Calculated properties

crystal & case & functional & remark & ¹⁷O C_Q [MHz] & electric-field-gradient (EFG) asymmetry η \\
\hline
a-InGaZnO4 at a low density of 5.24 g/cm³ & O atom (bonded to 1 In, 1 Ga and 1 Zn; 3.27 Å from the defect) at an O vacancy (charge +2; the missing O was bonded to 2 Ga and 1 Zn; nearest metals Ga at 2.2 Å, Zn at 2.3 Å, Ga at 2.6 Å, Zn at 3.0 Å and Ga at 3.3 Å) & DFT-r2SCAN & such values missed their lab check; a learned potential made the glass; the structure isn't a minimum in HSE06; includes a lasting rearrangement of the glass & 4.76 & 0.26 \\